Computed values

crystal	system	method	remark	result
hydroxyl-covered (0001) face of alpha-Al₂O₃ bearing 15.3 bridged OH groups per square nanometre	F atom (bonded to Sn; accepting 2 H bonds from O; one of 2 alike) of intact adsorbed SnF4, adsorbate coverage of 0.73 per nm²	r2SCAN ΔSCF on r2SCAN+rVV10 geometries	not checked against measurements; at best metastable, as a reacted form is lower; a bond of the surface opens	ΔBE(F 1s) vs. F bonded to Sn in SnF₄(g) -4.49 eV; F 1s initial-state shift vs. Sn-bound F in SnF₄(g) -3.33 eV; final-state contribution to the F 1s core-level shift relative to F bonded to Sn in gas-phase SnF₄ -1.16 eV
amorphous SiO2 with 2.1 OSiMe3 and 2.1 OH per nm²	F atom (in F5Mo; bonded to Mo; one of 5 alike) of reacted MoF6 (split into CH3F5Mo (with CH3 from the slab, with no bond to the surface) and F (on Si)), coverage 0.69 per nm²	r2SCAN ΔSCF on r2SCAN+rVV10 geometries	not checked against measurements; one small patch, and a learned potential made the glass; the surface is metastable, as it has a lower form; other products may be lower; less sure, as electrons probably drifted into a level that the hole pulls down	ΔBE(F 1s) vs. F bonded to Mo in MoF₆(g) -2.49 eV; final-state contribution to the F 1s core-level shift relative to F bonded to Mo in gas-phase MoF₆ -0.87 eV